Relaxed structures from a DFT study of Sb on Ir's site at the 1/2⟨110⟩ edge dislocation in Ir (Fm-3m)

They can include metastable forms and reference structures, such as a clean host or a free molecule. Learned potentials proposed many of the starting structures, and made any amorphous part.

The defect in the dipole's cell (Ir743Sb), relaxed in PBEsol with the first 502 atoms held:
744
Lattice="42.242 0 0 0.0701 26.5451 2.3458 0 0 9.383" pbc="T T T"
Ir 19.674 1.133 0.743
Ir 2.668 1.22 0.73
Ir 16.853 1.278 0.72
Ir 5.489 1.352 0.706
Ir 8.315 1.439 0.677
Ir 11.181 1.449 0.669
Ir 14.026 1.4 0.69
Ir 28.224 7.383 0.734
Ir 30.926 7.353 0.733
Ir 33.63 7.372 0.733
Ir 36.332 7.435 0.734
Ir 25.526 7.457 0.736
Ir 39.026 7.532 0.736
Ir 22.84 7.565 0.741
Ir 41.702 7.654 0.747
Ir 33.708 0.748 0.805
Ir 36.507 0.834 0.788
Ir 39.303 0.955 0.769
Ir 42.103 1.085 0.75
Ir 20.177 7.7 0.76
Ir 2.107 7.796 0.775
Ir 17.555 7.863 0.803
Ir 4.707 7.96 0.83
Ir 7.276 8.044 0.896
Ir 9.841 8.022 0.949
Ir 12.414 8.031 0.931
Ir 14.977 8.009 0.867
Ir 6.8 3.602 1.431
Ir 9.733 3.622 1.377
Ir 12.665 3.618 1.392
Ir 26.747 3.003 1.547
Ir 23.969 3.109 1.533
Ir 37.836 3.08 1.538
Ir 21.181 3.238 1.515
Ir 40.616 3.198 1.523
Ir 1.162 3.329 1.503
Ir 18.383 3.382 1.49
Ir 3.962 3.468 1.474
Ir 15.565 3.534 1.456
Ir 34.949 9.616 1.505
Ir 37.622 9.698 1.511
Ir 40.283 9.813 1.522
Ir 0.686 9.95 1.541
Ir 40.096 16.521 1.542
Ir 29.52 2.937 1.554
Ir 32.292 2.931 1.555
Ir 35.063 2.984 1.55
Ir 18.97 10.005 1.554
Ir 3.313 10.1 1.57
Ir 5.931 10.223 1.606
Ir 13.737 10.248 1.623
Ir 16.351 10.158 1.589
Ir 8.541 10.271 1.633
Ir 11.137 10.272 1.638
Ir 0.492 16.664 1.564
Ir 3.149 16.787 1.577
Ir 5.818 16.881 1.584
Ir 8.494 16.936 1.588
Ir 11.169 16.945 1.59
Ir 13.844 16.908 1.586
Ir 8.284 5.759 2.011
Ir 11.192 5.761 1.983
Ir 14.15 5.728 2.069
Ir 17.116 5.632 2.23
Ir 5.264 5.703 2.182
Ir 30.916 5.138 2.314
Ir 25.435 5.249 2.306
Ir 28.178 5.171 2.312
Ir 33.652 5.159 2.313
Ir 36.393 5.227 2.308
Ir 39.138 5.327 2.3
Ir 22.684 5.359 2.296
Ir 41.892 5.447 2.288
Ir 19.923 5.49 2.277
Ir 2.424 5.579 2.26
Ir 36.253 11.873 2.282
Ir 38.904 11.98 2.296
Ir 41.544 12.115 2.315
Ir 1.937 12.261 2.339
Ir 38.68 18.671 2.3
Ir 41.312 18.822 2.337
Ir 40.864 25.39 2.347
Ir 1.424 25.523 2.329
Ir 4.221 25.648 2.309
Ir 18.241 25.573 2.321
Ir 7.017 25.749 2.291
Ir 15.44 25.696 2.301
Ir 9.823 25.798 2.282
Ir 12.638 25.779 2.285
Ir 17.726 12.317 2.352
Ir 4.569 12.395 2.368
Ir 15.094 12.433 2.383
Ir 7.204 12.476 2.398
Ir 9.835 12.503 2.415
Ir 12.462 12.49 2.409
Ir 1.739 18.95 2.353
Ir 4.428 19.056 2.357
Ir 7.128 19.131 2.358
Ir 15.235 19.091 2.356
Ir 9.832 19.166 2.358
Ir 12.534 19.152 2.358
Ir 38.052 25.254 2.368
Ir 6.901 1.404 3.036
Ir 12.611 1.437 3.022
Ir 9.741 1.451 3.015
Ir 35.109 0.785 3.143
Ir 37.904 0.892 3.124
Ir 40.702 1.019 3.105
Ir 1.263 1.153 3.086
Ir 18.266 1.205 3.077
Ir 4.078 1.289 3.065
Ir 15.44 1.345 3.052
Ir 26.874 7.415 3.08
Ir 29.575 7.362 3.079
Ir 32.278 7.357 3.079
Ir 34.981 7.399 3.079
Ir 24.181 7.507 3.083
Ir 37.68 7.48 3.08
Ir 21.505 7.63 3.094
Ir 40.367 7.59 3.086
Ir 0.788 7.722 3.104
Ir 18.86 7.777 3.123
Ir 3.413 7.877 3.145
Ir 37.529 14.145 3.074
Ir 40.161 14.284 3.102
Ir 0.554 14.429 3.126
Ir 3.196 14.561 3.144
Ir 16.465 14.604 3.149
Ir 0.226 21.094 3.146
Ir 2.979 21.211 3.135
Ir 5.723 21.307 3.128
Ir 13.938 21.339 3.125
Ir 8.463 21.368 3.123
Ir 11.2 21.38 3.123
Ir 16.264 7.949 3.179
Ir 5.994 8.019 3.209
Ir 13.695 8.034 3.247
Ir 5.849 14.661 3.157
Ir 8.505 14.715 3.168
Ir 11.159 14.723 3.171
Ir 13.813 14.687 3.163
Ir 39.701 20.963 3.17
Ir 8.557 8.041 3.273
Ir 11.129 8.018 3.297
Ir 8.262 3.624 3.741
Ir 11.193 3.619 3.722
Ir 19.783 3.308 3.849
Ir 2.56 3.398 3.836
Ir 5.374 3.54 3.803
Ir 16.979 3.456 3.82
Ir 14.134 3.597 3.773
Ir 33.611 9.59 3.849
Ir 30.906 2.926 3.9
Ir 28.134 2.964 3.897
Ir 33.677 2.951 3.899
Ir 36.449 3.028 3.89
Ir 25.36 3.052 3.886
Ir 39.225 3.137 3.877
Ir 22.576 3.172 3.871
Ir 42.009 3.262 3.859
Ir 36.286 9.652 3.853
Ir 38.954 9.752 3.861
Ir 20.285 9.927 3.886
Ir 41.608 9.879 3.876
Ir 2.001 10.024 3.9
Ir 17.659 10.085 3.916
Ir 4.623 10.17 3.934
Ir 38.783 16.446 3.872
Ir 41.413 16.594 3.9
Ir 1.818 16.728 3.917
Ir 4.482 16.838 3.927
Ir 7.156 16.914 3.933
Ir 9.832 16.946 3.935
Ir 12.507 16.933 3.934
Ir 15.18 16.873 3.929
Ir 40.962 23.214 3.93
Ir 1.507 23.342 3.911
Ir 4.286 23.459 3.897
Ir 7.058 23.548 3.886
Ir 15.374 23.501 3.892
Ir 9.83 23.593 3.882
Ir 12.601 23.575 3.884
Ir 15.043 10.213 3.953
Ir 7.238 10.257 3.968
Ir 9.84 10.274 3.984
Ir 12.435 10.265 3.979
Ir 38.165 23.075 3.957
Ir 9.744 5.763 4.33
Ir 6.777 5.737 4.43
Ir 12.648 5.752 4.35
Ir 15.676 5.691 4.517
Ir 24.061 5.301 4.647
Ir 37.765 5.274 4.65
Ir 21.305 5.423 4.634
Ir 40.514 5.385 4.641
Ir 1.031 5.513 4.623
Ir 3.833 5.646 4.58
Ir 18.526 5.561 4.604
Ir 37.58 11.921 4.634
Ir 5.619 25.703 4.646
Ir 14.04 25.745 4.637
Ir 8.418 25.781 4.63
Ir 11.232 25.798 4.628
Ir 29.547 5.148 4.66
Ir 32.284 5.142 4.66
Ir 26.807 5.205 4.655
Ir 35.022 5.188 4.657
Ir 40.225 12.045 4.651
Ir 0.62 12.187 4.672
Ir 3.253 12.332 4.699
Ir 5.886 12.443 4.729
Ir 16.41 12.382 4.713
Ir 13.778 12.468 4.744
Ir 39.99 18.75 4.668
Ir 0.401 18.888 4.692
Ir 3.081 19.006 4.701
Ir 5.777 19.098 4.703
Ir 13.885 19.127 4.703
Ir 8.48 19.154 4.704
Ir 11.183 19.165 4.704
Ir 36.641 25.188 4.726
Ir 39.46 25.323 4.703
Ir 42.266 25.457 4.684
Ir 2.823 25.587 4.665
Ir 16.84 25.638 4.656
Ir 8.52 12.495 4.755
Ir 11.148 12.501 4.761
Ir 19.675 1.132 5.434
Ir 42.103 1.085 5.442
Ir 2.668 1.22 5.422
Ir 16.853 1.279 5.411
Ir 5.489 1.353 5.398
Ir 8.315 1.439 5.369
Ir 11.181 1.449 5.36
Ir 14.027 1.4 5.381
Ir 28.224 7.383 5.425
Ir 30.926 7.353 5.424
Ir 33.63 7.372 5.425
Ir 36.332 7.435 5.425
Ir 25.526 7.457 5.427
Ir 39.026 7.532 5.428
Ir 22.84 7.565 5.433
Ir 41.702 7.653 5.439
Ir 38.845 14.211 5.434
Ir 33.708 0.748 5.496
Ir 36.507 0.834 5.479
Ir 39.303 0.955 5.46
Ir 20.177 7.7 5.451
Ir 2.107 7.796 5.467
Ir 17.555 7.863 5.494
Ir 4.706 7.96 5.521
Ir 41.478 14.357 5.46
Ir 1.874 14.498 5.481
Ir 4.521 14.617 5.497
Ir 7.177 14.694 5.509
Ir 9.832 14.725 5.517
Ir 12.485 14.711 5.514
Ir 15.139 14.652 5.502
Ir 38.296 20.897 5.538
Ir 41.089 21.03 5.501
Ir 1.604 21.155 5.486
Ir 4.352 21.263 5.477
Ir 7.094 21.343 5.471
Ir 15.309 21.3 5.474
Ir 9.832 21.38 5.468
Ir 12.568 21.366 5.469
Ir 7.276 8.044 5.588
Ir 9.841 8.022 5.641
Ir 12.414 8.031 5.622
Ir 14.977 8.009 5.559
Ir 15.564 3.534 6.148
Ir 6.8 3.602 6.122
Ir 9.733 3.622 6.068
Ir 12.665 3.618 6.084
Ir 29.52 2.937 6.245
Ir 32.292 2.931 6.246
Ir 26.747 3.003 6.238
Ir 35.063 2.984 6.241
Ir 23.969 3.109 6.225
Ir 37.836 3.08 6.229
Ir 21.181 3.238 6.207
Ir 40.616 3.198 6.214
Ir 1.162 3.329 6.194
Ir 18.384 3.381 6.181
Ir 3.962 3.468 6.166
Ir 34.949 9.616 6.197
Ir 37.622 9.698 6.203
Ir 40.283 9.813 6.213
Ir 0.686 9.95 6.232
Ir 18.97 10.005 6.245
Ir 40.096 16.521 6.234
Ir 2.897 23.403 6.249
Ir 16.763 23.449 6.244
Ir 5.673 23.508 6.236
Ir 13.988 23.544 6.232
Ir 8.444 23.577 6.229
Ir 11.215 23.592 6.228
Ir 3.313 10.1 6.262
Ir 5.931 10.223 6.298
Ir 13.737 10.248 6.314
Ir 16.351 10.158 6.28
Ir 8.541 10.271 6.324
Ir 11.137 10.272 6.33
Ir 0.492 16.664 6.256
Ir 3.149 16.787 6.269
Ir 5.818 16.881 6.276
Ir 8.494 16.936 6.28
Ir 11.169 16.945 6.281
Ir 13.844 16.908 6.277
Ir 39.565 23.145 6.288
Ir 0.115 23.28 6.266
Ir 8.284 5.759 6.702
Ir 11.192 5.761 6.675
Ir 14.15 5.728 6.76
Ir 17.116 5.632 6.922
Ir 5.264 5.703 6.873
Ir 30.916 5.138 7.006
Ir 25.435 5.249 6.998
Ir 28.178 5.17 7.004
Ir 33.652 5.159 7.005
Ir 36.393 5.227 7
Ir 39.138 5.327 6.992
Ir 22.684 5.359 6.987
Ir 41.892 5.447 6.98
Ir 19.923 5.49 6.968
Ir 2.424 5.579 6.952
Ir 36.253 11.873 6.973
Ir 38.904 11.98 6.988
Ir 41.544 12.115 7.006
Ir 1.936 12.261 7.031
Ir 17.726 12.317 7.043
Ir 38.68 18.671 6.992
Ir 41.312 18.822 7.029
Ir 1.739 18.95 7.044
Ir 4.428 19.056 7.048
Ir 7.128 19.131 7.049
Ir 15.235 19.091 7.048
Ir 9.832 19.166 7.05
Ir 12.534 19.152 7.049
Ir 40.864 25.39 7.039
Ir 1.424 25.523 7.02
Ir 4.221 25.648 7.001
Ir 18.241 25.573 7.013
Ir 7.017 25.749 6.983
Ir 15.441 25.696 6.992
Ir 9.823 25.798 6.973
Ir 12.638 25.779 6.977
Ir 4.569 12.395 7.059
Ir 15.094 12.433 7.075
Ir 7.204 12.476 7.089
Ir 9.835 12.503 7.106
Ir 12.462 12.49 7.101
Ir 38.052 25.254 7.06
Ir 15.44 1.345 7.743
Ir 6.901 1.405 7.728
Ir 12.611 1.437 7.714
Ir 9.741 1.451 7.706
Ir 35.109 0.785 7.834
Ir 37.904 0.892 7.816
Ir 40.702 1.019 7.797
Ir 1.264 1.153 7.778
Ir 18.266 1.205 7.769
Ir 4.078 1.289 7.756
Ir 26.874 7.415 7.772
Ir 29.575 7.362 7.77
Ir 32.278 7.357 7.77
Ir 34.981 7.399 7.771
Ir 24.181 7.507 7.775
Ir 37.68 7.48 7.772
Ir 21.505 7.63 7.786
Ir 40.367 7.59 7.777
Ir 0.788 7.722 7.796
Ir 18.86 7.777 7.815
Ir 3.413 7.877 7.837
Ir 37.529 14.145 7.766
Ir 40.161 14.284 7.794
Ir 0.554 14.429 7.817
Ir 3.196 14.561 7.835
Ir 16.465 14.604 7.841
Ir 5.849 14.661 7.849
Ir 0.226 21.094 7.838
Ir 2.979 21.211 7.827
Ir 5.723 21.307 7.819
Ir 13.938 21.339 7.817
Ir 8.463 21.368 7.815
Ir 11.2 21.38 7.814
Ir 16.264 7.949 7.87
Ir 5.994 8.019 7.9
Ir 13.695 8.034 7.938
Ir 8.505 14.715 7.86
Ir 11.159 14.723 7.863
Ir 13.813 14.687 7.855
Ir 39.701 20.963 7.862
Ir 8.558 8.041 7.964
Ir 11.129 8.018 7.988
Ir 8.262 3.625 8.433
Ir 11.194 3.619 8.413
Ir 19.783 3.308 8.541
Ir 2.56 3.398 8.527
Ir 5.374 3.54 8.494
Ir 16.979 3.456 8.511
Ir 14.134 3.597 8.465
Ir 33.611 9.59 8.54
Ir 36.286 9.652 8.545
Ir 30.906 2.926 8.592
Ir 28.134 2.964 8.589
Ir 33.677 2.951 8.591
Ir 36.449 3.028 8.582
Ir 25.359 3.052 8.578
Ir 39.225 3.137 8.568
Ir 22.576 3.172 8.562
Ir 42.009 3.262 8.551
Ir 38.954 9.752 8.553
Ir 20.285 9.927 8.577
Ir 41.608 9.879 8.567
Ir 2.001 10.024 8.591
Ir 17.659 10.085 8.608
Ir 4.623 10.17 8.625
Ir 15.043 10.213 8.644
Ir 38.783 16.446 8.564
Ir 41.413 16.594 8.592
Ir 1.818 16.728 8.609
Ir 4.482 16.838 8.619
Ir 7.156 16.914 8.624
Ir 9.832 16.946 8.627
Ir 12.507 16.933 8.625
Ir 15.18 16.873 8.62
Ir 38.165 23.075 8.649
Ir 40.962 23.214 8.622
Ir 1.507 23.342 8.603
Ir 4.286 23.459 8.588
Ir 7.058 23.548 8.577
Ir 15.374 23.501 8.583
Ir 9.83 23.593 8.574
Ir 12.601 23.575 8.575
Ir 7.238 10.257 8.659
Ir 9.84 10.274 8.675
Ir 12.435 10.265 8.671
Ir 9.744 5.764 9.022
Ir 12.648 5.752 9.041
Ir 6.776 5.737 9.122
Ir 15.676 5.691 9.209
Ir 26.807 5.205 9.347
Ir 35.022 5.188 9.348
Ir 24.061 5.301 9.339
Ir 37.765 5.274 9.342
Ir 21.305 5.423 9.326
Ir 40.515 5.385 9.332
Ir 1.031 5.513 9.315
Ir 3.833 5.646 9.271
Ir 18.526 5.561 9.295
Ir 37.58 11.921 9.326
Ir 40.225 12.045 9.342
Ir 16.84 25.638 9.348
Ir 5.619 25.703 9.337
Ir 14.04 25.745 9.329
Ir 8.418 25.781 9.322
Ir 11.232 25.798 9.319
Ir 29.547 5.148 9.351
Ir 32.284 5.142 9.352
Ir 0.62 12.187 9.363
Ir 3.253 12.332 9.39
Ir 5.886 12.443 9.421
Ir 16.41 12.382 9.404
Ir 8.52 12.495 9.446
Ir 13.777 12.468 9.436
Ir 39.99 18.75 9.36
Ir 0.401 18.888 9.384
Ir 3.081 19.006 9.393
Ir 5.777 19.098 9.395
Ir 13.885 19.127 9.395
Ir 8.48 19.154 9.395
Ir 11.183 19.165 9.395
Ir 36.641 25.188 9.417
Ir 39.46 25.323 9.395
Ir 42.266 25.457 9.375
Ir 2.823 25.587 9.356
Ir 11.148 12.501 9.452
Ir 38.845 14.211 10.126
Ir 41.478 14.357 10.152
Ir 1.874 14.498 10.172
Ir 4.521 14.617 10.188
Ir 7.177 14.694 10.201
Ir 9.832 14.725 10.209
Ir 12.485 14.711 10.206
Ir 15.139 14.652 10.194
Ir 38.296 20.897 10.23
Ir 41.089 21.03 10.192
Ir 1.604 21.155 10.178
Ir 4.352 21.263 10.168
Ir 7.094 21.343 10.162
Ir 15.309 21.3 10.166
Ir 9.832 21.38 10.16
Ir 12.568 21.366 10.161
Ir 2.897 23.403 10.941
Ir 16.763 23.449 10.936
Ir 5.673 23.508 10.928
Ir 13.988 23.544 10.924
Ir 8.444 23.577 10.92
Ir 11.215 23.592 10.92
Ir 39.565 23.145 10.979
Ir 0.115 23.28 10.957
Ir 30.901 0.725 0.811
Ir 28.088 0.764 0.801
Ir 25.284 0.861 0.784
Ir 22.484 0.991 0.764
Ir 32.248 16.248 1.449
Ir 26.925 9.632 1.507
Ir 29.599 9.58 1.503
Ir 32.274 9.575 1.502
Ir 24.256 9.724 1.515
Ir 21.603 9.852 1.529
Ir 27.042 16.263 1.501
Ir 29.645 16.255 1.451
Ir 34.856 16.271 1.472
Ir 24.431 16.398 1.515
Ir 37.472 16.372 1.508
Ir 21.807 16.564 1.546
Ir 19.168 16.709 1.567
Ir 16.512 16.827 1.579
Ir 30.952 18.505 2.133
Ir 28.378 18.478 2.187
Ir 33.529 18.473 2.169
Ir 36.094 18.516 2.238
Ir 28.29 11.818 2.271
Ir 30.942 11.794 2.265
Ir 33.597 11.811 2.27
Ir 25.633 11.89 2.285
Ir 22.988 12.013 2.301
Ir 20.354 12.162 2.323
Ir 25.775 18.523 2.312
Ir 23.216 18.71 2.31
Ir 20.584 18.865 2.345
Ir 21.048 25.435 2.342
Ir 17.92 18.993 2.353
Ir 29.533 25.087 2.418
Ir 32.408 25.081 2.423
Ir 35.234 25.133 2.395
Ir 26.698 25.152 2.393
Ir 23.867 25.287 2.363
Ir 29.633 14.025 3.026
Ir 32.261 14.019 3.023
Ir 34.894 14.053 3.042
Ir 26.686 0.806 3.138
Ir 23.887 0.923 3.12
Ir 21.081 1.062 3.099
Ir 27.001 14.053 3.059
Ir 24.368 14.171 3.081
Ir 21.738 14.325 3.109
Ir 19.107 14.477 3.132
Ir 19.431 21.14 3.144
Ir 16.681 21.255 3.133
Ir 29.492 0.737 3.153
Ir 32.309 0.731 3.154
Ir 36.878 20.834 3.231
Ir 25.01 20.866 3.233
Ir 22.195 21.003 3.17
Ir 28.042 20.794 3.393
Ir 30.975 20.765 3.445
Ir 33.873 20.766 3.401
Ir 30.936 9.572 3.847
Ir 30.952 16.248 3.795
Ir 28.353 16.26 3.817
Ir 33.551 16.252 3.804
Ir 36.164 16.312 3.835
Ir 28.261 9.599 3.851
Ir 25.589 9.671 3.857
Ir 22.928 9.785 3.866
Ir 25.738 16.327 3.852
Ir 23.117 16.477 3.879
Ir 20.49 16.638 3.905
Ir 17.843 16.772 3.92
Ir 20.942 23.259 3.927
Ir 18.153 23.391 3.907
Ir 29.515 22.914 4.047
Ir 35.337 22.937 3.995
Ir 26.569 22.959 3.991
Ir 23.737 23.113 3.957
Ir 32.43 22.905 4.057
Ir 27.1 18.506 4.543
Ir 29.679 18.509 4.472
Ir 32.25 18.492 4.483
Ir 34.81 18.479 4.548
Ir 29.617 11.799 4.612
Ir 32.269 11.796 4.612
Ir 34.925 11.836 4.621
Ir 24.309 11.945 4.639
Ir 26.961 11.854 4.621
Ir 24.511 18.62 4.625
Ir 37.383 18.586 4.616
Ir 21.669 12.084 4.658
Ir 19.04 12.241 4.683
Ir 21.908 18.791 4.676
Ir 19.259 18.932 4.694
Ir 16.579 19.046 4.701
Ir 25.28 25.215 4.721
Ir 22.454 25.364 4.7
Ir 19.643 25.505 4.677
Ir 28.11 25.106 4.754
Ir 30.969 25.079 4.769
Ir 33.824 25.095 4.757
Ir 28.318 14.037 5.384
Ir 30.947 14.019 5.365
Ir 33.577 14.029 5.376
Ir 25.682 14.111 5.415
Ir 36.212 14.091 5.403
Ir 23.051 14.245 5.438
Ir 30.903 0.728 5.502
Ir 28.087 0.763 5.493
Ir 25.287 0.86 5.475
Ir 22.486 0.991 5.455
Ir 20.422 14.403 5.467
Ir 17.787 14.545 5.487
Ir 23.595 20.933 5.533
Ir 20.81 21.074 5.5
Ir 18.057 21.2 5.485
Ir 26.558 20.823 5.683
Ir 35.395 20.793 5.661
Ir 29.524 20.783 5.765
Ir 32.408 20.759 5.787
Ir 29.659 16.244 6.15
Ir 32.252 16.246 6.143
Ir 26.924 9.632 6.198
Ir 29.599 9.579 6.193
Ir 32.273 9.577 6.193
Ir 24.255 9.722 6.206
Ir 21.604 9.854 6.221
Ir 27.05 16.292 6.173
Ir 34.857 16.272 6.163
Ir 24.426 16.394 6.208
Ir 37.473 16.372 6.199
Ir 21.808 16.563 6.241
Ir 19.169 16.709 6.259
Ir 16.512 16.827 6.271
Ir 25.162 23.025 6.316
Ir 36.758 23.005 6.318
Ir 22.341 23.186 6.284
Ir 19.548 23.327 6.262
Ir 28.037 22.939 6.366
Ir 30.973 22.915 6.401
Ir 33.897 22.903 6.375
Ir 28.409 18.508 6.78
Ir 30.96 18.498 6.814
Ir 25.818 18.535 6.897
Ir 33.532 18.476 6.858
Ir 36.096 18.518 6.929
Ir 28.288 11.815 6.962
Ir 30.94 11.799 6.957
Ir 33.597 11.81 6.961
Ir 25.635 11.885 6.976
Ir 22.99 12.018 6.994
Ir 20.354 12.161 7.015
Ir 23.239 18.713 6.997
Ir 20.592 18.865 7.03
Ir 17.923 18.993 7.045
Ir 21.048 25.434 7.033
Ir 29.537 25.09 7.111
Ir 32.404 25.079 7.109
Ir 35.234 25.134 7.087
Ir 26.694 25.153 7.082
Ir 23.869 25.285 7.054
Ir 29.637 14.012 7.716
Ir 32.263 14.017 7.714
Ir 27.002 14.069 7.74
Ir 34.894 14.053 7.734
Ir 29.491 0.736 7.844
Ir 32.313 0.735 7.848
Ir 26.687 0.804 7.831
Ir 23.886 0.923 7.811
Ir 21.08 1.062 7.791
Ir 24.363 14.155 7.767
Ir 21.737 14.326 7.801
Ir 19.107 14.477 7.823
Ir 19.433 21.139 7.836
Ir 16.68 21.254 7.824
Ir 36.882 20.834 7.923
Ir 24.974 20.858 7.896
Ir 22.195 21.002 7.863
Ir 28.156 20.848 8.063
Ir 30.967 20.762 8.137
Ir 33.878 20.769 8.092
Ir 28.261 9.599 8.542
Ir 30.936 9.572 8.538
Ir 25.589 9.672 8.548
Ir 28.354 16.238 8.496
Ir 30.953 16.244 8.486
Ir 33.553 16.249 8.495
Ir 25.732 16.294 8.533
Ir 36.164 16.314 8.527
Ir 22.927 9.783 8.557
Ir 23.12 16.481 8.569
Ir 20.49 16.636 8.595
Ir 17.842 16.773 8.612
Ir 23.747 23.112 8.647
Ir 20.944 23.258 8.619
Ir 18.154 23.39 8.598
Ir 26.575 22.948 8.682
Ir 32.422 22.905 8.743
Ir 35.342 22.937 8.686
Ir 29.567 22.943 8.766
Ir 29.676 18.498 9.174
Ir 32.245 18.488 9.176
Ir 34.802 18.48 9.238
Sb 27.103 18.626 9.211
Ir 29.616 11.798 9.305
Ir 32.27 11.796 9.304
Ir 34.925 11.836 9.313
Ir 24.309 11.943 9.332
Ir 26.96 11.853 9.314
Ir 21.669 12.084 9.349
Ir 24.523 18.613 9.338
Ir 37.381 18.588 9.308
Ir 19.039 12.24 9.374
Ir 21.911 18.792 9.366
Ir 19.269 18.932 9.386
Ir 16.582 19.047 9.392
Ir 28.108 25.105 9.441
Ir 33.823 25.094 9.446
Ir 25.283 25.214 9.412
Ir 22.453 25.363 9.389
Ir 19.644 25.504 9.368
Ir 30.984 25.093 9.467
Ir 28.319 14.034 10.075
Ir 30.946 14.017 10.058
Ir 33.576 14.031 10.068
Ir 25.684 14.109 10.103
Ir 36.211 14.091 10.095
Ir 23.053 14.246 10.131
Ir 20.424 14.404 10.159
Ir 17.787 14.545 10.178
Ir 23.593 20.936 10.23
Ir 20.808 21.074 10.191
Ir 18.055 21.199 10.174
Ir 35.395 20.792 10.352
Ir 26.5 20.861 10.395
Ir 29.534 20.784 10.48
Ir 32.414 20.756 10.473
Ir 25.134 23.048 11.01
Ir 36.758 23.004 11.01
Ir 22.338 23.186 10.976
Ir 19.547 23.327 10.954
Ir 28.046 22.926 11.06
Ir 30.991 22.916 11.106
Ir 33.893 22.903 11.063
